First-principles data

| crystal | symmetry | system | method | N(E) within ~0.2 eV of E$_{F}$ [states/eV per atom] | E$_{strained}$ − E$_{unstrained}$ [meV per atom] | uniaxial normal stress (compression negative) [GPa] |
|---|---|---|---|---|---|---|
| FeSi | Pm-3m | -1% uniaxial strain along [001] | N12 | 0.386 | 1.474 | -4.074 |